Calculated properties

r²SCAN predicts that Pd9PtZn2 (P4/mmm) has a volume of 15 Å³ per atom.
r²SCAN+rVV10 gives SrEuTe2 (R-3m) a volume of 36 Å³ per atom.
r²SCAN predicts that NbV2W2 (R-3m) has a volume of 15 Å³ per atom.
r²SCAN+rVV10 gives YPuCl6 (C2) a volume of 31 Å³ per atom.